First-principles data

rev-vdW-DF2 predicts that the band of the O-H stretch of OH bonded to Si (one mode per cell) at the reacting site after the step O-HfCl3* + tBuOH → O-HfCl2(OtBu)* + HCl (earlier: HfCl4 binds at O-H and loses Cl as HCl) on α-cristobalite SiO2(101) surface with 4.9 single silanol groups per nm² (1.6 nm² per periodic cell) (remark: such values missed their lab check in r2SCAN+rVV10; the product may have lower forms) has a harmonic wavenumber of 3659 cm-1.